Calculations on P-substituted 2H-WSe2 (P63/mmc, 1.56% of Se replaced, N_P = 5.0×10²⁰ cm⁻³) (bulk layered material, ordered neutral dopants, lattice constants fixed at pristine r2SCAN+rVV10 values, SOC neglected) with LAK on r2SCAN+rVV10 geometries (remark: not checked against measurements) yield a dopant-induced VB edge shift (host-core reference) of 0.088 eV, a VBM spectral weight of 93 %, a P contribution to the valence band maximum of 3.3 %, a ΔE_CBM (doped minus undoped, host cores aligned) of 0.025 eV, a fraction of spectral weight preserved at the conduction band edge of 99 % and a projection of the CBM state onto P of 0.2 %.
Calculations on SnO2 (tetragonal, P42/mnm) with 6.25% As occupancy of the Sn site (1.7×10²¹ cm⁻³) (neutral dopants in a periodic supercell, undoped r2SCAN lattice parameters, without SOC) with TASK on r2SCAN geometries (remark: not checked against measurements) yield a dopant-induced VB edge shift (host-core reference) of 0.024 eV, a VBM spectral weight of 99 %, an As contribution to the valence band maximum of 0.0 %, a ΔE_CBM (doped minus undoped, host cores aligned) of -0.585 eV, a fraction of spectral weight preserved at the conduction band edge of 84 % and a projection of the CBM state onto As of 11 %.
Calculations on Si-doped InGaZnO4 (R3m, 11.1% of Zn sites substituted, 1.4×10²¹ cm⁻³) (periodically doped crystal, Ga and Zn segregated by layer, neutral dopants, cell held at the pristine r2SCAN size and shape, no spin-orbit interaction) with LAK on r2SCAN geometries (remark: not checked against measurements) yield a dopant-induced VB edge shift (host-core reference) of -0.149 eV, a VBM spectral weight of 64 %, a Si contribution to the valence band maximum of 0.1 %, a ΔE_CBM (doped minus undoped, host cores aligned) of -0.107 eV, a fraction of spectral weight preserved at the conduction band edge of 98 % and a projection of the CBM state onto Si of 0.7 %.
With TASK on r2SCAN geometries, we obtain for 4H-SiC (P63mc) with P on 2.78% of the C sites (1.3×10²¹ cm⁻³) (periodic array of neutral dopants, site beside 4 Si (hexagonal), at the undoped r2SCAN lattice, site symmetry 3m, no spin-orbit coupling) (remark: not checked against measurements; another form is close in energy, and other methods may prefer it) a dopant-induced VB edge shift (host-core reference) of 0.009 eV, a VBM spectral weight of 97 %, a P contribution to the valence band maximum of 5.2 %, a ΔE_CBM (doped minus undoped, host cores aligned) of -0.166 eV, a fraction of spectral weight preserved at the conduction band edge of 98 % and a projection of the CBM state onto P of 3.1 %.
With r²SCAN, we obtain for F-43m InAs with [Si_In] = 1.1×10²¹ cm⁻³ (6.25% of In sites) (neutral dopant repeated periodically, cell clamped at the dopant-free r2SCAN+rVV10 lattice, SO coupling ignored) (remark: not checked against measurements) a dopant-induced VB edge shift (host-core reference) of -0.111 eV, a VBM spectral weight of 94 %, a Si contribution to the valence band maximum of 0.6 %, a ΔE_CBM (doped minus undoped, host cores aligned) of -0.208 eV, a fraction of spectral weight preserved at the conduction band edge of 95 % and a projection of the CBM state onto Si of 3.4 %.
With r²SCAN, we obtain for heavily Hf-doped ZnO (P6₃mc) at a doping level of 5.9×10²⁰ cm⁻³ (1.39% of Zn replaced) (neutral dopants in a periodic supercell, undoped r2SCAN lattice parameters, without SOC) (remark: not checked against measurements) a dopant-induced VB edge shift (host-core reference) of -0.011 eV, a VBM spectral weight of 92 %, a Hf contribution to the valence band maximum of 0.0 %, a ΔE_CBM (doped minus undoped, host cores aligned) of -0.039 eV, a fraction of spectral weight preserved at the conduction band edge of 99 % and a projection of the CBM state onto Hf of 0.8 %.
Calculations on Ge-doped InGaZnO4 (R3m, 25% of In sites substituted, 3.1×10²¹ cm⁻³) (periodically doped crystal, Ga and Zn segregated by layer, neutral dopants, cell held at the pristine r2SCAN size and shape, no spin-orbit interaction) with LAK on r2SCAN geometries (remark: not checked against measurements) yield a dopant-induced VB edge shift (host-core reference) of 0.038 eV, a VBM spectral weight of 97 %, a Ge contribution to the valence band maximum of 0.0 %, a ΔE_CBM (doped minus undoped, host cores aligned) of -0.331 eV, a fraction of spectral weight preserved at the conduction band edge of 93 % and a projection of the CBM state onto Ge of 8.3 %.
Calculations on Si-doped β-Ga2O3 (C2/m, 8.33% of Ga sites substituted, 3.2×10²¹ cm⁻³) (periodic supercell, dopant charge state q = 0, site next to 4 O, undoped r2SCAN cell parameters, SOC not included) with LAK on r2SCAN geometries (remark: not checked against measurements) yield a dopant-induced VB edge shift (host-core reference) of -0.085 eV, a VBM spectral weight of 87 %, a Si contribution to the valence band maximum of 0.2 %, a ΔE_CBM (doped minus undoped, host cores aligned) of -0.120 eV, a fraction of spectral weight preserved at the conduction band edge of 98 % and a projection of the CBM state onto Si of 2.5 %.
Calculations on Ge (Fd-3m) with Ga on 3.12% of the Ge sites (1.4×10²¹ cm⁻³) (periodic array of neutral dopants, at the undoped r2SCAN lattice, no spin-orbit coupling, conduction band edge taken at L) with HSE06 on r2SCAN geometries (remark: not checked against measurements) yield a dopant-induced VB edge shift (host-core reference) of 0.154 eV, a VBM spectral weight of 98 %, a Ga contribution to the valence band maximum of 4.0 %, a ΔE_CBM (doped minus undoped, host cores aligned) of 0.103 eV, a fraction of spectral weight preserved at the conduction band edge of 97 % and a projection of the CBM state onto Ga of 2.2 %.
Calculations on Ge-doped β-Ga2O3 (C2/m, 8.33% of Ga sites substituted, 3.2×10²¹ cm⁻³) (neutral dopant in a periodic supercell, site coordinated by 4 O, undoped r2SCAN lattice parameters, C_s site symmetry, without SOC) with HSE06 on r2SCAN geometries (remark: not checked against measurements; another form is close in energy, and other methods may prefer it) yield a dopant-induced VB edge shift (host-core reference) of -0.100 eV, a VBM spectral weight of 95 %, a Ge contribution to the valence band maximum of 0.1 %, a ΔE_CBM (doped minus undoped, host cores aligned) of -0.647 eV, a fraction of spectral weight preserved at the conduction band edge of 93 % and a projection of the CBM state onto Ge of 12 %.
With TASK on r2SCAN geometries, we obtain for yttrium-doped In2O3 (Ia-3) containing 9.5×10²⁰ cm⁻³ of substitutional Y_In (3.12% of that sublattice) (ordered array of neutral impurities, 6 nearest-neighbor O, pure host's r2SCAN lattice, local symmetry 2, spin-orbit coupling neglected) (remark: not checked against measurements; another form is close in energy, and other methods may prefer it) a dopant-induced VB edge shift (host-core reference) of -0.016 eV, a VBM spectral weight of 97 %, an Y contribution to the valence band maximum of 0.1 %, a ΔE_CBM (doped minus undoped, host cores aligned) of 0.097 eV, a fraction of spectral weight preserved at the conduction band edge of 96 % and a projection of the CBM state onto Y of 0.6 %.
Calculations on Al-doped InGaZnO4 (R3m, 25% of In sites substituted, 3.1×10²¹ cm⁻³) (periodically doped crystal, Ga and Zn segregated by layer, neutral dopants, cell held at the pristine r2SCAN size and shape, no spin-orbit interaction) with LAK on r2SCAN geometries (remark: not checked against measurements) yield a dopant-induced VB edge shift (host-core reference) of 0.046 eV, a VBM spectral weight of 97 %, an Al contribution to the valence band maximum of 0.0 %, a ΔE_CBM (doped minus undoped, host cores aligned) of 0.071 eV, a fraction of spectral weight preserved at the conduction band edge of 99 % and a projection of the CBM state onto Al of 2.9 %.
Calculations on SnO2 (tetragonal, P42/mnm) with 2.08% F occupancy of the O site (1.1×10²¹ cm⁻³) (neutral dopants in a periodic supercell, undoped r2SCAN lattice parameters, without SOC) with HSE06 on r2SCAN geometries (remark: not checked against measurements) yield a dopant-induced VB edge shift (host-core reference) of -0.046 eV, a VBM spectral weight of 97 %, a F contribution to the valence band maximum of 0.1 %, a ΔE_CBM (doped minus undoped, host cores aligned) of -0.207 eV, a fraction of spectral weight preserved at the conduction band edge of 99 % and a projection of the CBM state onto F of 0.4 %.
Calculations on Sn-doped β-Ga2O3 (C2/m, 8.33% of Ga sites substituted, 3.2×10²¹ cm⁻³) (neutral dopant in a periodic supercell, site coordinated by 6 O, undoped r2SCAN lattice parameters, C_s site symmetry, without SOC) with HSE06 on r2SCAN geometries (remark: not checked against measurements) yield a dopant-induced VB edge shift (host-core reference) of -0.129 eV, a VBM spectral weight of 95 %, a Sn contribution to the valence band maximum of 0.2 %, a ΔE_CBM (doped minus undoped, host cores aligned) of -0.552 eV, a fraction of spectral weight preserved at the conduction band edge of 97 % and a projection of the CBM state onto Sn of 11 %.
Calculations on heavily Cd-doped GaN (P6₃mc) at a doping level of 9.2×10²⁰ cm⁻³ (2.08% of Ga replaced) (neutral dopants in a periodic supercell, undoped r2SCAN lattice parameters, without SOC) with TASK on r2SCAN geometries (remark: not checked against measurements) yield a dopant-induced VB edge shift (host-core reference) of 0.119 eV, a VBM spectral weight of 74 %, a Cd contribution to the valence band maximum of 4.4 %, a VBM spin splitting (minority − majority) of 0.091 eV, a ΔE_CBM (doped minus undoped, host cores aligned) of 0.034 eV and a fraction of spectral weight preserved at the conduction band edge of 99 %.
With LAK on r2SCAN geometries, we obtain for P63mc ZnO containing 1.2×10²¹ cm⁻³ of In_Zn substitutional defects (2.78% of Zn sites) (neutral dopants in a periodic supercell, undoped r2SCAN lattice parameters, without SOC) (remark: not checked against measurements) a dopant-induced VB edge shift (host-core reference) of -0.017 eV, a VBM spectral weight of 94 %, an In contribution to the valence band maximum of 0.1 %, a ΔE_CBM (doped minus undoped, host cores aligned) of -0.140 eV, a fraction of spectral weight preserved at the conduction band edge of 98 % and a projection of the CBM state onto In of 6.5 %.
With TASK on r2SCAN geometries, we obtain for P63mc ZnO containing 2.6×10²¹ cm⁻³ of Sc_Zn substitutional defects (6.25% of Zn sites) (neutral dopants in a periodic supercell, undoped r2SCAN lattice parameters, without SOC) (remark: not checked against measurements) a dopant-induced VB edge shift (host-core reference) of -0.002 eV, a VBM spectral weight of 75 %, a Sc contribution to the valence band maximum of 0.1 %, a ΔE_CBM (doped minus undoped, host cores aligned) of -0.049 eV, a fraction of spectral weight preserved at the conduction band edge of 97 % and a projection of the CBM state onto Sc of 1.9 %.
With HSE06 on r2SCAN geometries, we obtain for 3C-SiC (F-43m) with Sn on 3.7% of the Si sites (1.8×10²¹ cm⁻³) (periodic array of neutral dopants, at the undoped r2SCAN lattice, no spin-orbit coupling) (remark: not checked against measurements) a dopant-induced VB edge shift (host-core reference) of 0.057 eV, a VBM spectral weight of 88 %, a Sn contribution to the valence band maximum of 5.5 %, a ΔE_CBM (doped minus undoped, host cores aligned) of 0.012 eV, a fraction of spectral weight preserved at the conduction band edge of 98 % and a projection of the CBM state onto Sn of 4.7 %.
With r²SCAN, we obtain for β-Ga2O3 (C2/m) with Ge on 1.67% of the Ga sites (6.3×10²⁰ cm⁻³) (periodic array of neutral dopants, site beside 4 O, at the undoped r2SCAN lattice, site symmetry m, no spin-orbit coupling) (remark: not checked against measurements; another form is close in energy, and other methods may prefer it) a dopant-induced VB edge shift (host-core reference) of -0.022 eV, a VBM spectral weight of 98 %, a Ge contribution to the valence band maximum of 0.0 %, a ΔE_CBM (doped minus undoped, host cores aligned) of -0.072 eV, a fraction of spectral weight preserved at the conduction band edge of 99 % and a projection of the CBM state onto Ge of 1.7 %.
With r²SCAN, we obtain for F-43m SiGe with [N_Ge] = 1.5×10²¹ cm⁻³ (6.25% of Ge sites) (chemically ordered alloy, ordered neutral dopants, lattice constants fixed at pristine r2SCAN values, dopant site symmetry 3m, SOC neglected) (remark: not checked against measurements; another form is close in energy, and other methods may prefer it) a dopant-induced VB edge shift (host-core reference) of -0.115 eV, a VBM spectral weight of 75 %, a N contribution to the valence band maximum of 3.1 %, a VBM spin splitting (minority − majority) of -0.029 eV, a ΔE_CBM (doped minus undoped, host cores aligned) of -0.079 eV and a fraction of spectral weight preserved at the conduction band edge of 51 %.
Calculations on heavily Si-doped ZnO (P6₃mc) at a doping level of 8.8×10²⁰ cm⁻³ (2.08% of Zn replaced) (neutral dopants in a periodic supercell, undoped r2SCAN lattice parameters, without SOC) with LAK on r2SCAN geometries (remark: not checked against measurements) yield a dopant-induced VB edge shift (host-core reference) of -0.022 eV, a VBM spectral weight of 85 %, a Si contribution to the valence band maximum of 0.0 %, a ΔE_CBM (doped minus undoped, host cores aligned) of -0.079 eV, a fraction of spectral weight preserved at the conduction band edge of 98 % and a projection of the CBM state onto Si of 0.7 %.
With TASK on r2SCAN geometries, we obtain for crystalline InGaZnO4 (R3m) containing 7.7×10²⁰ cm⁻³ of substitutional Y on 6.25% of the Ga positions (periodically doped crystal, Ga and Zn segregated by layer, neutral dopants, cell held at the pristine r2SCAN size and shape, no spin-orbit interaction) (remark: not checked against measurements) a dopant-induced VB edge shift (host-core reference) of 0.011 eV, a VBM spectral weight of 98 %, an Y contribution to the valence band maximum of 0.1 %, a ΔE_CBM (doped minus undoped, host cores aligned) of 0.080 eV, a fraction of spectral weight preserved at the conduction band edge of 96 % and a projection of the CBM state onto Y of 0.6 %.
Calculations on Cl-substituted 2H-WS2 (P63/mmc, 2.08% of S replaced, N_Cl = 7.7×10²⁰ cm⁻³) (bulk layered material, ordered neutral dopants, lattice constants fixed at pristine r2SCAN+rVV10 values, SOC neglected) with TASK on r2SCAN+rVV10 geometries (remark: not checked against measurements; its carriers are neither clearly free nor bound) yield a dopant-induced VB edge shift (host-core reference) of -0.031 eV, a VBM spectral weight of 99 %, a Cl contribution to the valence band maximum of 0.2 % and a VBM spin splitting (minority − majority) of 0.024 eV.
Calculations on In2O3 (Ia-3) with Sn on 1.56% of the In sites (4.8×10²⁰ cm⁻³) (periodic array of neutral dopants, site beside 6 O, at the undoped r2SCAN lattice, site symmetry -3, no spin-orbit coupling) with TASK on r2SCAN geometries (remark: not checked against measurements; another form is close in energy, and other methods may prefer it) yield a dopant-induced VB edge shift (host-core reference) of -0.016 eV, a VBM spectral weight of 96 %, a Sn contribution to the valence band maximum of 0.0 %, a ΔE_CBM (doped minus undoped, host cores aligned) of -0.070 eV, a fraction of spectral weight preserved at the conduction band edge of 99 % and a projection of the CBM state onto Sn of 1.5 %.